Computed values

| compound | symmetry | case | functional | remark | result |
|---|---|---|---|---|---|
| wurtzite Al0.75Sc0.25N with Zn on 2.08% of the cation sites and Zr on 2.08% of the cation sites | - | stress-free, one quasi-random Al34Sc12ZrZnN48 cell | r2SCAN+rVV10 | this method missed its lab check | k_t² 15.6 % |
| the reaction Ni(Me-amd)2(g) + 2 SiH3N(CH3)2(g) → NiSi2(s) + 2 HMe-amd(g) + 2 CH3NCH2(g) + 3 H2(g) | - | HMe-amd: N,N'-dimethylacetamidine, Me-amd: N,N'-dimethylacetamidinate | ωB97M-V with measured sublimation enthalpies and rev-vdW-DF2's formation energy of the solid | this method missed its lab check | reaction enthalpy at 298 K -0.06 eV |
| amorphous Si3N4 with 4.3 NH2 and 4.3 NH per nm² | - | reaction N-H* + Ge2H6 → N-GeH3* + GeH4, 1.16 nm² cell | r2SCAN+rVV10 | its edge-sharing tetrahedra may be unusually reactive; one patch of a glass that a learned potential made; the slab has a lower form | Ge-N distance of the bond formed in the reaction, in the product geometry 1.81 Å |
| cubic Cu | Fm-3m | Mn_Cu-H_i pair, 108-site supercell, pair separation 1.93 Å, 4 common host neighbors, H coordinated by 5 Cu | r2SCAN meta-GGA | - | minimum H-Cu distance 1.77 Å |
| A-type La2O3 | - | cerium dopant on a lanthanum site (CeLa) | r2SCAN meta-GGA | this charge state isn't settled; may be far off, from a poor partition | Bader charge of the Ce atom in charge state -1 1.92 e; Bader charge of the Ce atom in charge state -3 1.60 e |
| NH2 adsorption on Si(100)-2×1 with a single Cl on each atom of every dimer | - | coverage 0.85 per nm², reacted: its N on 2 Si, inserted into a surface bond, and in the surface 1 Si-Si bond opened | rev-vdW-DF2//r2SCAN+rVV10 | not checked against measurements; electrons probably enter the slab's conduction band, so it's sensitive to the cell and method; other products may be lower | reactive adsorption energy relative to the gas-phase molecule (negative = exothermic) -2.57 eV |
| hydrogenated amorphous SiCN with 39 atomic percent hydrogen (simulated as Si36N22C28H54) | - | reaction Si-CH3 + H2 → Si-H + CH4 of one molecule with one Si-CH3 bond, single typical site: bond length 1.87 Å, Si under attack with 2 N and 2 C neighbors, departing C with 3 H and 1 Si neighbors and angles to the bond of 107°, 111° and 115° | rev-vdW-DF2 on r2SCAN+rVV10 geometries | not checked against measurements; the glass is a bond-switching model | relative energy ΔE of the reactant complex (free gas + empty glass = 0) -0.08 eV |
| atomic Si adsorbed on Ir(111) precovered with 7.8 Si per nm² | - | 1.03 nm² cell | RPBE//rev-vdW-DF2 | the same calculation in rev-vdW-DF2 missed its lab check on clean surfaces | E_form using SiH4 gas and H2 gas as references -0.47 eV; adsorption energy difference from the bare surface (positive if weaker) 0.73 eV |
| adatom of H on free-standing monolayer MoS2 (2H) under 2% biaxial compression | - | - | r2SCAN+rVV10 | not checked against measurements | formation energy for charge state q = 0, with H2 gas as the source 1.63 eV |
| aqueous conversion of [Ni(C2H8N2)(OH)(H2O)3]⁺ (octahedral, triplet, ligand bound by 2 amine N) to [Ni(C2H8N2)(OH)(H2O)]⁺ (square planar, singlet, ligand bound by 2 amine N) | - | balanced by liquid water; ligand, in any protonation state: ethylenediamine | ωB97M-V/SMD//B3LYP-D4 with no outer waters | not checked against measurements | standard free energy change ΔG° at 25 °C 39.5 kJ mol⁻¹ |
| amorphous InGaZnO4 of low density (5.24 g/cm³) | - | Ga atom (bonded to 4 O; 3.62 Å from the defect) at interstitial H (charge -1; as a hydroxyl; nearest metals Zn at 2.7 Å, In at 2.7 Å, Ga at 3.0 Å, Ga at 3.1 Å and In at 3.2 Å) | r2SCAN meta-GGA | such values missed their lab check; a learned potential made the glass; metals trap two of the electrons, and in HSE06 such forms are almost never as stable as charge +1; includes a lasting rearrangement of the glass | ⁷¹Ga quadrupolar coupling constant C_Q -8.3 MHz; electric-field-gradient (EFG) asymmetry η 0.64 |
| bare (0001) face of ruthenium | - | HfCl4 adsorbed on a full inhibitor layer of acetylacetone (enol) (bound by Hacac → C5H7O2* + ½ H2; 2.5 per nm²), supercell area of 1.57 nm² | transition-state theory on optB88-vdW//r2SCAN+rVV10 | not checked against measurements; with estimated vibrations | Arrhenius activation energy of molecular desorption at 250 °C 1.20 eV; log10 of the molecular desorption rate constant in s⁻¹ at 150 °C 3.3; log10 of the molecular desorption rate constant in s⁻¹ at 250 °C 6.0; log10 of the molecular desorption rate constant in s⁻¹ at 350 °C 7.9 |
| clean Si-Co-Si trilayer-terminated CoSi2(111) | - | surface Co atom (bonded to 6 Si, and to C and Al of the adsorbate; 0.1 Å below the adsorbate-free surface's top heavy atom) beside intact adsorbed AlMe3, adsorbed at a surface density of 0.91 × 10¹⁴ per cm² | PBEsol ΔSCF on r2SCAN+rVV10 geometries | its lab check passed, but had no case like this; at best metastable, as a reacted form is lower | Co 2p3/2 core-level shift with respect to the substrate line -0.15 eV |
| O-vacancy defect near the interface of an amorphous HfO2 film on amorphous InGaZnO4 | - | 6.4 Å from interface 1 in a-InGaZnO4, coordinated by 1 Ga, 2 In and 1 Zn | HISS | one site in one model; one charge is only metastable; the defect moves or rebonds away from this site; not converged with the cell's size; a lower structure may be missing; the same calculation in HSE06 missed its lab check | trap energy E_T − E_V for the +2/+1 transition, with respect to the a-InGaZnO4 valence band 5.28 eV |
| dissociative attachment process e + SnH2F2 → F + SnH2F⁻ in the gas phase | - | - | CCSD(T)//ωB97X-D3(BJ) | not checked against measurements | thermochemical threshold E_th(0 K) 2.75 eV |
| gas-phase dissociation InBr3(OMe2) → InBr3 + Me2O | - | - | B2GP-PLYP-D3(BJ)//ωB97X-D3(BJ) | not checked against measurements | energy required to break the bond at T = 0 K 1.00 eV |
| Σ5 (310)[001] symmetric tilt grain boundary in bcc Mo | - | - | r2SCAN + Landauer transport | this method missed its lab check | ASR (area-specific resistance) 0.666 fΩ m²; mean reflection coefficient for electrons 45.0 %; Landauer G/A 0.6756 ×10¹⁵ S/m² |
| amorphous InGaZnO_x (In/Ga/Zn molar ratio 3/1/2) | - | O atom (bonded to 2 In and 1 Ga; 3.10 Å from the defect) at an O vacancy (charge 0; the missing O was bonded to 2 In and 1 Ga; nearest metals Ga at 1.5 Å, In at 1.8 Å, In at 2.5 Å, Ga at 3.4 Å and Zn at 3.5 Å) | r2SCAN meta-GGA | not checked against measurements; a learned potential made the glass; with the core hole its sign may differ | initial-state ΔBE(O 1s) vs. the O mean in the defect-free film -0.35 eV; ΔE_B(O 1s, initial state) with respect to the same site in the defect-free cell 0.10 eV |
| bare germanium (001) wafer surface, 2×1 reconstructed | - | reaction Si2H6(g) → SiH3* + SiH3* (dissociative adsorption; the two halves go to the two atoms of one dimer) at whichever two nearby dimer atoms give the lowest path (bare Ge and bare Ge), surface supercell of 2.56 nm² | rev-vdW-DF2//r2SCAN+rVV10 | r2SCAN+rVV10 missed its lab check on barriers; a lower path may exist | activation energy from the adsorbed state 0.96 eV; ΔE‡ measured from the infinitely separated reactants 0.52 eV; E_a,rev 2.13 eV; overall energy barrier (largest rise from any state to a later one) 0.96 eV |
| SnS-structured monolayer GeS | - | under -2% uniaxial strain along the armchair direction, zigzag lattice constant fixed, relaxed from a polar initial structure | HSE06 on r2SCAN+rVV10 geometries | not checked against measurements | VBM at Γ relative to the vacuum level above -5.486 eV; conduction-band minimum (CBM) located 0.78 of the way from Γ to Y, measured from the upper-surface vacuum level -3.141 eV |
| the reaction TiI2* + H* → TiI* + HI* on N/Ti-terminated TiN(100) | - | - | harmonic transition-state theory on RPBE//rev-vdW-DF2 | the saddle is mainly another motion than the bond's breaking | base-10 logarithm of the per-site forward rate constant in s⁻¹ at 200 °C and unit coverages -12.3; base-10 logarithm of the per-site forward rate constant in s⁻¹ at 300 °C and unit coverages -7.8; base-10 logarithm of the per-site forward rate constant in s⁻¹ at 400 °C and unit coverages -4.6; log10 of the site-normalized backward rate constant in s⁻¹ at unit coverages, 300 °C 11.3 |
| Si(111) with an overlayer of Si3N4 | - | N atom (bonded to 3 Si at 1.72 to 1.79 Å; 0.0 Å from the defect's centre; 5.1 Å into the amorphous Si3N4 from the interface) at an N dangling bond (backed by three Si) (charge -1; 5.1 Å into the amorphous Si3N4 from the interface) in a stack | r2SCAN ΔSCF on HSE06 geometries | atoms' shifts narrowly missed their lab check; one small model of the interface | N 1s core-level shift relative to the same atom in the defect-free structure -2.69 eV |
| Lu vacancy on the Lu-terminated C15-Al2Lu(100) surface | - | ideal surface with the energetically preferred termination | r2SCAN meta-GGA | not checked against measurements; uses lower magnetic states in which it wasn't relaxed; this ideal face wouldn't be stable in equilibrium | effective formation energy at 300 °C relative to the stoichiometric bulk crystal -0.20 eV |
| the gas-phase reaction P(vinyl)3 → PH(vinyl)2 + C2H2 | - | - | ωB97M-V//PBE0-D3(BJ) | not checked against measurements | one-step activation enthalpy at 298 K 292.9 kJ mol⁻¹; ΔG^‡ for one step at 298 K, 1 bar 294 kJ mol⁻¹; ΔG^‡ for one step at 500 K, 1 bar 295 kJ mol⁻¹; ΔG^‡ for one step at 700 K, 1 bar 296 kJ mol⁻¹ |